According to r2SCAN, Al₃RuSc₂ in P6₃/mmc has a ΔEf of -0.70 eV atom⁻¹.

According to r2SCAN, against HSE06's band edges, a B_O center in inverse perovskite Ca₃OSn has an acceptor transition level relative to the valence band maximum of 0.16 eV and a depth of the defect's deepest level from the nearer band edge of 0.16 eV.

According to HSE06 with spin-orbit coupling where it matters, averaged at 300 K, over all directions, AgCu2PS4 in Pmn21 has a ⟨mh*⟩ (HSE06) of 0.73 m_0.

At the r2SCAN level, Ba₈O₃₂Sr₇Zr in P1 shows a theoretical density of 5.08 g cm⁻³, an energy relative to competing phases of 100 meV/atom and a cohesive energy Ec of 4.72 eV atom⁻¹.

At the r2SCAN level, tetragonal perovskite Br₂CsIPb in P4/mbm shows a net magnetic moment μ of 0.00 μB per atom.

According to r2SCAN+rVV10, Y2InSn3 in Cmmm has a mean atomic volume of 25.5 Å3/atom.

According to r2SCAN, pyrite-type PtP2 in Pa-3 has a net magnetic moment μ of 0.00 μB per atom.

At the HSE06 level, InPrS₂ in R3̄m (remark: without spin-orbit coupling) shows a valence band complexity factor Nv*K* from HSE06 of 1.1, a smallest eigenvalue of the HSE06 hole effective mass tensor of 0.18 m_0, a largest principal hole effective mass (HSE06) of 0.41 m_0, a minimum vertical separation between the two highest valence bands near the VBM (HSE06) of 1.82 eV, an assured hole Fermi surface complexity factor (HSE06) of 1.1 and an assured m*_DOS,h (HSE06) of 0.30 m_0.

At the DD-RSH-CAM with spin-orbit coupling level, MoO₄Zn in P1̄ shows a calculated difference between the lowest direct and fundamental band gaps (E_dir − Eg) in DD-RSH-CAM of 0.04 eV.

According to RPBE, the (112) surface of ZrPd5Si in P4/mmm has an E_ads(H) from RPBE of -0.53 eV, an E_ads of CO (RPBE) of -1.08 eV and a RPBE-calculated ΔE_ads(H) − ΔE_ads(CO) of 0.55 eV.

At the r2SCAN+rVV10 level, I₆Li₂Tc in R3̄ shows a theoretical density of 4.96 g cm⁻³, an energy relative to competing phases of -20 meV/atom and a cohesive energy Ec of 2.79 eV atom⁻¹.

At the r2SCAN level, the (111̄) face of Na₂NbO₁₂P₃Zn in Cc shows a surface energy of 0.65 J m⁻².

According to the study of adsorption in HSE06+D4 (starting from r2SCAN+rVV10's structures), the (010) face of Pb₂Rb₂Se₃ in C2/c has a HSE06-D4 Ead of H of 0.99 eV.

At the the study of a defect (r2SCAN+rVV10, against HSE06's band edges) level, a B_C center in perfluoropentacene (C₂₂F₁₄) in P2₁/c shows a defect formation enthalpy at mid-gap EF under the growth conditions most favourable to the defect of 2.05 eV.

According to r2SCAN, N₄Ti₅ in I4/m (remark: the magnetic order is undecided) has a net magnetic moment μ of 0.00 μB per atom.

At the r2SCAN level, N₅Zr₈ in P4̄m2 shows a mean atomic volume of 15.0 Å3/atom.

According to r2SCAN, the (103) surface of W2B in I4/mcm has a surface energy of 3.46 J m⁻².

According to HSE06, KSrTbWO6 in F-43m (remark: 4f levels left out) has a calculated band gap of 3.95 eV.

At the r2SCAN level, the (001) face of AuCu₂Sb₈Y₄ in P4̄m2 (remark: on the Y side of (001), next to Y) shows an E_ads(dissociated H₂O, adjacent fragments, r2SCAN) of -0.47 eV.

According to r2SCAN, infinite-layer NdNiO₂ has an elastic shear modulus of 81 GPa and a Young's modulus of 211 GPa.

According to r2SCAN, H₃NNaO₃P in P6₃ has a net magnetic moment μ of 0.00 μB per atom.

According to r2SCAN+rVV10, a Vac_Ag[0] center in AgIn₂SbTe₂ in I4̄m2 has a ΔM_tot per vacancy of 0.00 Bohr magnetons.

According to r2SCAN+rVV10, In7GaTe4Se16 in I-4 has a theoretical density of 5.58 g cm⁻³, an energy relative to competing phases of 3 meV/atom and a cohesive energy Ec of 3.16 eV atom⁻¹.

At the HSEsol level, BiIn₃₁S₁₆Te₃₂ in Cm shows a net magnetic moment μ of 0.00 μB per atom.